Calculated properties

crystal  space group  functional  electronic DOS at the Fermi energy [per eV per atom]
NiRh3Zn6  P2_1/m  r²SCAN  0.30
V5CP2  Pbam  r²SCAN  0.68
Li2Mg2PdAuGa2  P-4m2  r²SCAN  0.27
Y2NbPt9  P4/mmm  r²SCAN  0.31
La6Mg5Sb  Cmmm  r²SCAN  0.78
ScZr2FeCu2Al3  Amm2  r²SCAN  0.56
Cu2Au3Al2  Immm  r²SCAN  0.19
Ti2Se3  R-3  r²SCAN  0.51
Pd4GeAs  Pnma  r²SCAN  0.33
Ba2PdCu3Sn4  P-4m2  r²SCAN  0.47
CoNiZn4  Cmmm  r²SCAN  0.42
BaSr2In2  P4/mbm  r²SCAN  0.58
Pd8AsTe2  C2/m  r²SCAN  0.37
Y2Pd4CuP3  P-4m2  r²SCAN  0.37
AgSn4Te5  I4/mmm  r2SCAN+rVV10  0.42
Ca2NpIr3  R-3m  r²SCAN  0.73
La11Au4Al9  Cmmm  r²SCAN  0.56
IrPt2Ag  R-3m  r²SCAN  0.78
Y2CuGe6  Amm2  r²SCAN  0.22
Sc4PdGa3  P4/mmm  r²SCAN  0.38
Mg7Al10  R-3m  r²SCAN  0.36
La2Ir3ZnSn4  P-4m2  r²SCAN  0.57
Ti5WZn4  P4/mmm  r²SCAN  0.51
Hf2Ni2Sn  P4_2/mnm  r²SCAN  0.43